| crystal | symmetry | method | field gradient Vzz (Ti) [×10²¹ V/m²] | field gradient's asymmetry (Ti) | quadrupole coupling size (Ti) [MHz] | highest NQR line (Ti) [MHz] | field gradient Vzz (Mo) [×10²¹ V/m²] | field gradient's asymmetry (Mo) |
|---|---|---|---|---|---|---|---|---|
| Gd2TiMoO8 | No. 82 | DFT (r2SCAN) | 3.57 | 0.00 | 21.3 | 4.57 | 9.66 | 0.00 |